First-principles data

At the PBEsol level, the band of the bend of SiH bonded to three Si (2 modes per cell) at the reacting site after the step Ge2H6(g) → Ge2H5* + H* (at neighbouring atoms of two dimers in one row (bare Si and bare Si)) on clean 2×1-reconstructed Si(001) surface (lateral cell size 2.4 nm²) (remark: the product may have lower forms) shows a harmonic wavenumber (intensity-weighted mean) of 589 cm-1.
According to r²SCAN+rVV10, the band of the Si-N stretch of NH2 bonded to Hf and Si (mixed with the motion of the slab's own bonds; 2 modes per cell) at the reacting site after the step N-H* + HfCl4 → N-HfCl3* + HCl on α-cristobalite SiO2(101) with a surface NH2 density of 4.9 nm⁻² (lateral cell size 1.6 nm²) (remark: such values missed their lab check in r2SCAN+rVV10; one of several forms of this termination; the product may have lower forms) has a harmonic wavenumber (intensity-weighted mean) of 833 cm-1 and a harmonic wavenumber with D in place of H of 814 cm-1.